First-principles data

harmonic transition-state theory on optB88-vdW//rev-vdW-DF2 gives the surface reaction AlHF* → AlH* + F* on the Al-terminated γ-TiAl(110) surface (remark: the same calculation in rev-vdW-DF2 missed its lab check on barriers) a log10 of the forward rate constant in s⁻¹ at 200 °C of 8.1, a log10 of the forward rate constant in s⁻¹ at 300 °C of 8.9, a log10 of the forward rate constant in s⁻¹ at 400 °C of 9.6 and a common logarithm of the rate constant of the back reaction in s⁻¹ per site, at 300 °C and unit coverages of 11.0.

ωB97X-D3(BJ) predicts that gaseous TeHCl⁺ (doublet, cation of: chlorohydridotellurium) has a r(Te-H) of 1.662 Å, a r(Te-Cl) of 2.231 Å and a Cl-Te-H bond angle of 95 degrees.

optB88-vdW//rev-vdW-DF2 gives adsorbed Ru(CH2CHCHCH2)(CO)2 on Ru(0001) (remark: the same calculation in rev-vdW-DF2 missed its lab check) an E_f (vs. Ru(s), CH4(g), H2O(g), H2(g)) of 5.30 eV.

r2SCAN meta-GGA predicts that an In atom (neighbours O at 2.08, 2.11, 2.27 and 2.39 Å; nearest metal Ga at 3.07 Å; 2.01 Å from the defect) with the most spin in its sphere at an O vacancy (charge +1; the missing O was bonded to 3 In and 1 Ga; nearest metals In at 2.0 Å, In at 2.3 Å, In at 2.5 Å, Ga at 2.7 Å and Zn at 3.5 Å) in low-density amorphous InGaZnO4 (4.75 g/cm³) (remark: a learned potential made the glass; this form is never the stable one in HSE06) has a s-channel spin population in the atom's projector augmented-wave sphere of 0.120 electrons, an α minus β p-electron population in the atom's PAW sphere of 0.071 electrons and a d-orbital spin population in the atom's PAW sphere of 0.004 electrons.

ωB97X-D3(BJ) gives gaseous PS2 (name: phosphorus disulfide) a net Hirshfeld charge on the P atom of 0.22 e, a partial charge per S atom (Hirshfeld) of -0.11 e, a spin population (Hirshfeld) of the phosphorus atom of 0.43 and a spin population (Hirshfeld) of each sulfur atom of 0.29.

r2SCAN meta-GGA predicts that an In atom (bonded to 6 O at 2.07 to 2.63 Å) in amorphous mixed oxide of indium, gallium and zinc in the atomic proportions 2:1:1 (undefected host, quenched structure no. 5) (remark: such values missed their lab check, which had only other elements; a learned potential made the glass) has a ¹¹⁵In NQCC (C_Q) of -226 MHz and an EFG asymmetry parameter η of 0.53.

HSE06 hybrid DFT predicts that Mg migration by the interstitial mechanism in cubic Y2O3 (Ia-3) (path: the lowest for long-range travel, charge +2) (remark: not checked against measurements) has a diffusion barrier of 1.15 eV.

HSE06 hybrid DFT predicts that oxygen vacancy in amorphous Ga2O3 (180-atom supercell, sample 6, E_F at the CBM, referenced to ½O2) (remark: a learned potential made the glass; not checked against measurements; corrected for the glass's own relaxation) has a lowest defect formation energy over all sites, charge state +2 of 3.48 eV.

scalar-relativistic PBE0 predicts that a neutral La atom interacting with a neutral Bi atom in vacuum (lowest electronic state found, relative to the separated-atom limit) (remark: not checked against measurements) has an interatomic potential at 0.9 Å of 614.2 eV, an interatomic potential at 1 Å of 394.5 eV and an interatomic potential at 1.1 Å of 259.5 eV.

r2SCAN meta-GGA predicts that an O atom (bonded to 2 In and 1 Ga; 3.93 Å from the defect) at an O vacancy holding two H (charge +2; as one H on metal and a hydroxyl; the missing O was bonded to 1 In and 2 Ga; nearest metals Ga at 1.8 Å, In at 2.1 Å, Ga at 2.2 Å, In at 3.3 Å and Ga at 3.6 Å) in a-In-Ga-O (cation ratio In:Ga = 1:2) (remark: such values missed their lab check; a learned potential made the glass; the structure isn't a minimum in HSE06) has a ¹⁷O quadrupolar coupling constant C_Q of 6.05 MHz and an EFG asymmetry parameter η of 0.62.

HSE06 hybrid DFT gives the (Zn_Si + Va_Si) complex in diamond cubic silicon (Fd-3m) (total magnetic moment 0 μB for q = 0 and 1 μB for q = -1) (remark: it has rearranged away from the named sites) a (0/−1) charge transition level above the VBM of 0.71 eV and a (0/−1) charge transition level below the CBM of 0.43 eV.

PBE0-D3(BJ) gives the gas-phase reaction Rh(hfac)(CO)2 → Rh(hfac)(CO) + CO (hfac: hexafluoroacetylacetonate) (remark: not checked against measurements) a reaction enthalpy Δ_rH at T = 298 K of 227.3 kJ mol⁻¹ and a reaction entropy at 298 K and 1 bar of 162 J/(mol K).